Computed values

AlNSeBr3 (P21/c)
functional: HSE06 hybrid DFT
calculated direct gap Eg^dir: 2.71 eV
calculated Eg^SOC: 2.59 eV

C12H14N2O2S4 (P21/c)
functional: HSE06 hybrid DFT
calculated direct gap Eg^dir: 2.05 eV
calculated Eg^SOC: 2.05 eV

PmSmO₂Cl₂ (P4mm, tetragonal)
functional: r2SCAN meta-GGA
remark: 4f levels left out
calculated direct gap Eg^dir: 5.30 eV

Ba₃Ta₂Se₈ (P2, monoclinic)
functional: HSE06 hybrid DFT
calculated direct gap Eg^dir: 1.21 eV
calculated Eg^SOC: 0.96 eV
calculated SOC-corrected minimum direct gap: 1.16 eV